Calculated properties

crystal	symmetry	case	functional	remark	result
B2 NiAl	Pm-3m	averaged over orientations, single crystal with fully diffuse surfaces	r2SCAN + a Boltzmann size-effect model	not checked against measurements; its bulk resistivity comes from a calculation that missed its lab check	line resistivity at 295 K (5 nm CD, aspect ratio 1) 21.0 μΩ cm; line resistivity at 295 K (10 nm CD, aspect ratio 1) 13.4 μΩ cm; line resistivity at 295 K (20 nm CD, aspect ratio 1) 9.48 μΩ cm; line resistivity at 295 K (50 nm CD, aspect ratio 1) 6.96 μΩ cm
argon–rhodium neutral-atom pair in isolation	-	lowest electronic state found, unrestricted calculation	scalar-relativistic r2SCAN	-	spin-squared expectation value ⟨S²⟩ at 0.25 Å 3.79; spin-squared expectation value ⟨S²⟩ at 0.3 Å 3.76; spin-squared expectation value ⟨S²⟩ at 0.35 Å 3.81; spin-squared expectation value ⟨S²⟩ at 0.4 Å 0.75; spin-squared expectation value ⟨S²⟩ at 0.45 Å 0.75; spin-squared expectation value ⟨S²⟩ at 0.5 Å 0.75
RhBi3	Pnma	r2SCAN structure, axes b < a < c	r2SCAN with spin–orbit coupling + Boltzmann transport with a constant relaxation time	the same calculation in r2SCAN missed its lab check on Hall coefficients for a constant mean free path; without dispersion, so weakly bound layers or chains may lie too far apart; the mean Hall coefficient's sign depends on the scattering that is assumed; so anisotropic that a polycrystal's value can lie far from the mean	low-field ordinary Hall constant at 295 K for a field applied along the a direction (positive if hole-like) -2.57 ×10⁻¹⁰ m³/C; weak-field ordinary Hall coefficient at 295 K with the magnetic field along the b axis 1.50 ×10⁻¹⁰ m³/C; low-field ordinary Hall coeff. (295 K, B ∥ c, n-type negative) -3.33 ×10⁻¹⁰ m³/C; ordinary RH at 295 K (low-field limit, directional average, negative if electron-like) -1.47 ×10⁻¹⁰ m³/C
α-Al2O3	-	P_i	DD-RSH-CAM	a lower state may be missing; not converged with the cell's size; this method missed its lab check on levels	ZPL (e⁻ capture at q = +4) 6.70 eV; lattice relaxation energy for electron capture by the +4 charge state 2.66 eV; ⟨ħω⟩ (e⁻ capture, initial q = +4) 82 meV; classical barrier for nonradiative electron capture in the +4 charge state 1.53 eV; Eem (radiative e⁻ capture, initial charge +4) 4.04 eV; luminescence band width at 300 K for capture of an electron by the defect with charge +4 1.15 eV
N diffusion along the Σ3 (111)[1-10] symmetric tilt grain boundary in fcc Rh	-	-	r²SCAN	this method missed its lab check	energy penalty for substitutional occupancy by N relative to its most stable state there 0.80 eV; ΔE(N_i) relative to the most stable N state there 0.00 eV
gaseous hydrogen cyanide (HCN)	-	N atom (bonded to C), free molecule	r2SCAN on r2SCAN+rVV10 geometries	-	ground-state QTAIM charge of N -1.15 e; Q_Bader of N (final state, incl. core-hole charge) -0.86 e
single Sn adatom on uncoated AlN(10-10)	-	non-reacted adsorption configuration	r2SCAN+rVV10	this method missed its lab check	adatom binding energy Eb, free-atom reference (positive = bound) 2.85 eV
MoPt2	No. 71	crystal structure from r²SCAN, cell edges a, b, c in order of increasing length	HSE06 + Boltzmann transport with a constant mean free path	not checked against measurements; the lattice has imaginary phonons at 295 K in one or more functionals	Δρ⊥/ρ0 (orbital, averaged over three axes, Bλ = 100 T·nm) 0.65 %; Δρ⊥/ρ0 (orbital, averaged over three axes, Bλ = 1000 T·nm) 25 %; longitudinal orbital MR (three-axis average, field × mean free path = 100 T nm) 0.38 %; longitudinal orbital MR (three-axis average, field × mean free path = 1000 T nm) 13 %
diamond (C)	-	O_C, 1 × 10²⁰ cm⁻³ defects in the +1 charge state, 1 unpaired electron each, excluding scattering by free carriers	r2SCAN + T-matrix and Boltzmann transport	this method missed its lab check on dopants that give free carriers; leaves out scattering by the defect's spin or reorientation	200 K lattice thermal conductivity 1870 W/m-K; 400 K lattice thermal conductivity 633 W/m-K; 600 K lattice thermal conductivity 486 W/m-K
TiB2	P6/mmm	interstitial Ni	r²SCAN	not checked against measurements; may not be converged with the cell's size	E_sol(Ni) vs. bulk Ni 7.05 eV
clean W(110)	-	reaction [C5H14NSi]* + Si2Cl6 → Cl* + [C5H14NSi]Si(SiCl3)Cl2* at a full inhibitor layer of (dimethylamino)trimethylsilane (bound by SiMe3(NMe2) → SiC5H14N* + ½ H2; 2.0 per nm²), A = 1.48 nm² per cell	r2SCAN+rVV10	not checked against measurements	reaction energy to the adsorbed products, relative to the separated reactants -0.22 eV
SiCH3* → CH3* + Si* on Cu(111)	-	-	RPBE//rev-vdW-DF2	-	Ea from the adsorbed reactant 1.78 eV
an intermediate of the gas-phase silylation Ir(EtCp)(cod) + SiH4 → Ir(SiH3)(cod) + EtCpH	-	singlet, whose only reacting bonds are the old Ir-C and the new Ir-Si; EtCpH: 1-ethylcyclopentadiene, cod: 1,5-cyclooctadiene	ωB97M-V//ωB97X-D3(BJ)	not checked against measurements	enthalpy minus the summed enthalpies of the isolated reactants, all at 298 K 49.1 kJ mol⁻¹
unsupported (001) thin film of I41/amd anatase TiO2 with a thickness of 6 metal-atom layers	-	2×2 cell, with 1 × (O replaced by 2 F) on each face per 57 Å² cell	r2SCAN+rVV10	not checked against measurements	mean cation–anion bond length in cation layer 1 (numbered from the surface, average of the two faces) 1.877 Å; mean cation–anion bond length in cation layer 2 (numbered from the surface, average of the two faces) 1.942 Å; mean cation–anion bond length in cation layer 3 (numbered from the surface, average of the two faces) 1.945 Å
slab model of the monoclinic Hf0.5Zr0.5O2 (110) surface (P21/c, free-standing, 16 cation layers)	-	Hf/Zr/Hf/Zr plane sequence, bare faces	r2SCAN+rVV10	not checked against measurements	average bond length in cation layer 7 from the surface with the higher vacuum level 2.134 Å; average bond length in cation layer 8 from the surface with the higher vacuum level 2.134 Å; average bond length in cation layer 9 from the surface with the higher vacuum level 2.134 Å; average bond length in cation layer 10 from the surface with the higher vacuum level 2.134 Å; average bond length in cation layer 11 from the surface with the higher vacuum level 2.134 Å; average bond length in cation layer 12 from the surface with the higher vacuum level 2.133 Å
SiCl2N(CH3)2* dissociation to SiClN(CH3)2* + Cl* over the Ru/Si-terminated CsCl-type RuSi(110) slab	-	-	optB88-vdW//rev-vdW-DF2	not checked against measurements	surface reaction energy ΔE, each adsorbate in its own cell 0.25 eV
InGaZnO4	No. 10	O_i-Al_Zn pair, Ga and Zn ordered in rows, charge +1, C1 symmetry, local vibrational mode: the highest of 4, mainly a stretch of O-O	r²SCAN	its lab check passed, but had no case like this	harmonic vibrational wavenumber 952 1/cm; harmonic wavenumber after ¹⁶O → ¹⁸O isotopic substitution of the defect's oxygen 925 1/cm; localized-mode frequency in the harmonic approximation with an O at 1.45 Å from the defect's O labeled as ¹⁸O rather than ¹⁶O 927 1/cm
amorphous InGaO_x (In/Ga = 2/1)	-	O atom (bonded to 3 In and 1 Ga at 1.94 to 2.24 Å), defect-free, melt-quenched sample 2	r2SCAN with semicore states	such values missed their lab check; a learned potential made the glass	¹⁷O quadrupolar coupling constant C_Q 2.40 MHz
gaseous WCl⁻	-	anion of: tungsten monochloride	ωB97M-V//ωB97X-D3(BJ)	-	spin multiplicity of the ground state 5
hydrolysis of the Si–N linkage of the Si(OH)2-NH moiety in a ring-shaped silicon nitride model cluster, Si(OH)2NH(SiH2NH), in water with H3O⁺ acting as the acid	-	3 additional explicit water molecules, 1 M etchant, associative mechanism	ωB97M-V/SMD//B3LYP-D4	this method missed its lab check	free energy of the pre-reaction complex with respect to the isolated reactants at 25 °C 0.5 kJ mol⁻¹; Gibbs free energy change at 25 °C from the separated reactants to transition state 1 (Si-O bond-forming step) 5.6 kJ mol⁻¹; relative Gibbs energy of intermediate 1 (adduct, 25 °C, separated reactants = 0) -29.9 kJ mol⁻¹; ΔG(separated reactants → adduct Int2) at 25 °C -29.7 kJ mol⁻¹; ΔGPC relative to isolated reactants (T = 25 °C) -111.0 kJ mol⁻¹
P in place of one Pt atom 1.0 Å below the Si-terminated PtSi(011) surface	-	axes b < a < c, P relaxes off the site	BEEF-vdW on rescaled rev-vdW-DF2 geometries	the same calculation in rev-vdW-DF2 missed its lab check on pure metals	ΔE_sub (P from PH3(g) − 3/2 H2(g), Pt to Pt(s)) 1.24 eV; energy change on moving the impurity to this site from an equivalent site 4.0 Å below the surface -1.12 eV
cubic Y2O3	No. 206	P_Y, at the 24d position, 6 × O at ⟨d⟩ = 2.28 Å	DD-RSH-CAM	the host's gap may be too wide	charge-state transition level (2+/0) referenced to the VBM 4.99 eV; charge-state transition level (2+/0) under the CBM 2.09 eV
Ge	No. 227	Ge-site Tl at the (111) ESF, charge state -1, relative to its bulk site	HSE06 on r2SCAN geometries (VASP)	not checked against measurements	site energy at 1.2 Å from the fault center (cubic stacking) 0.016 eV; segregation energy in a hexagonally stacked layer 2.0 Å from the fault centre -0.027 eV; segregation energy in a hexagonally stacked layer 4.5 Å from the fault centre -0.032 eV
rocksalt MgO	-	N_i	HSE	a lower state may be missing; the guest may have taken a host atom's site; a charge may not be stable; the host's gap may be too narrow; this method missed its lab check	charge-state transition level (−/3−) referenced to the VBM 6.35 eV; charge-state transition level (−/3−) under the CBM 0.18 eV